DFT results

[rev-vdW-DF2] P_Si in C54-TiSi2(131) (Si/Ti termination, site depth 2.8 Å), indexed with a < b < c: height h of P above the top atoms of the bare surface = -2.79 Å, shift of P from its lattice site = 0.04 Å, closest phosphorus–silicon contact distance = 2.50 Å, closest phosphorus–titanium contact distance = 2.50 Å, Bader charge on P = -1.08 e, largest shift in a host atom's position = 0.08 Å